We ran r²SCAN+rVV10 on melt-quenched amorphous lanthanum bismuth hafnium lead oxide (Bi/(La+Bi+Hf+Pb) = 0.24, Hf/(La+Bi+Hf+Pb) = 0.21, Pb/(La+Bi+Hf+Pb) = 0.05) (remark: a learned potential made the glass) and found that its volumetric mass density is 7.539 g/cm3, its Young's modulus is 72.4 GPa, its average number of nearest neighbors per cation is 5.95, its mean bond distance is 2.351 Å and its formation energy per atom (E_form) is -3.06 eV atom⁻¹.
We ran r²SCAN+rVV10 on melt-quenched amorphous Ti-Te-O (cation ratio Ti:Te = 91:9) (remark: a learned potential made the glass) and found that its volumetric mass density is 4.142 g/cm3, its Young's modulus is 109 GPa, its average number of nearest neighbors per cation is 5.50, its mean bond distance is 1.947 Å and its formation energy per atom (E_form) is -3.08 eV atom⁻¹.
When amorphous Ni50B33W17 is calculated with r²SCAN (remark: a learned potential made the glass), the volumetric mass density is 10.77 g/cm3, the ⟨CN⟩ is 11.6, the mean bond distance is 2.396 Å and the formation energy per atom (E_form) is -0.0821 eV atom⁻¹.
We ran r²SCAN+rVV10 on melt-quenched amorphous zinc indium tungsten oxide (In/(Zn+In+W) = 0.26, W/(Zn+In+W) = 0.2) (remark: a learned potential made the glass) and found that its volumetric mass density is 6.363 g/cm3, its Young's modulus is 76.0 GPa, its average number of nearest neighbors per cation is 4.90, its mean bond distance is 2.009 Å and its formation energy per atom (E_form) is -1.83 eV atom⁻¹.
When amorphous Si58Mg27Zr15 oxide is calculated with r²SCAN+rVV10 (remark: a learned potential made the glass), the volumetric mass density is 3.011 g/cm3, the Young's modulus is 89.8 GPa, the average number of nearest neighbors per cation is 4.53, the mean bond distance is 1.838 Å and the formation energy per atom (E_form) is -3.08 eV atom⁻¹.
We ran r²SCAN+rVV10 on melt-quenched amorphous hafnium tantalum oxide (Ta/(Hf+Ta) = 0.25) (remark: a learned potential made the glass) and found that its volumetric mass density is 9.245 g/cm3, its Young's modulus is 137 GPa, its average number of nearest neighbors per cation is 6.38, its mean bond distance is 2.081 Å and its formation energy per atom (E_form) is -3.54 eV atom⁻¹.
We ran r²SCAN+rVV10 on melt-quenched amorphous silicon boron phosphorus oxide (B/(Si+B+P) = 0.34, P/(Si+B+P) = 0.15) (remark: a learned potential made the glass) and found that its volumetric mass density is 2.224 g/cm3, its Young's modulus is 48.8 GPa, its average number of nearest neighbors per cation is 3.69, its mean bond distance is 1.537 Å and its formation energy per atom (E_form) is -2.71 eV atom⁻¹.
When a-Co-B-Cr (16 at.% B and 6 at.% Cr, balance Co) is calculated with r²SCAN (remark: a learned potential made the glass), the volumetric mass density is 8.307 g/cm3, the ⟨CN⟩ is 12.3, the mean bond distance is 2.440 Å and the formation energy per atom (E_form) is 0.0729 eV atom⁻¹.